Computed values

crystal & functional & remark & atomic adsorption energy with respect to the isolated atom, once incorporated into or reconstructing the surface [eV] \\
\hline
a single Ti adatom on monolayer WS2 & r²SCAN+rVV10 & this method missed its lab check on metal adatoms; the program warned about an electronic state; one such structure, met by chance & -2.673 \\
lone Al adatom on TiN(111) with F filling all the sites that the next N layer would occupy & r²SCAN+rVV10 & this method missed its lab check on metal adatoms; an idealized termination; one such structure, met by chance & -1.429 \\
lone aluminum adatom at an A step on Al(111) whose edge has tantalum in every second site & r²SCAN+rVV10 & this method missed its lab check on metal adatoms; a lower site may have been missed; the added element's arrangement is assumed; one such structure, met by chance & -4.328 \\
single adatom of W on Ta(110) with one quarter of its top-layer sites taken by Sb & r²SCAN+rVV10 & this method missed its lab check on metal adatoms; the added element's arrangement is assumed; one such structure, met by chance & -8.591 \\
Mo/Au(111) (single adatom, 3% biaxial compression) & r²SCAN+rVV10 & this method missed its lab check on metal adatoms; one such structure, met by chance & -3.676 \\
single Nb adatom at a densely packed step edge of Pt(100) & r²SCAN+rVV10 & this method missed its lab check on metal adatoms; the program warned about an electronic state; one such structure, met by chance & -9.249 \\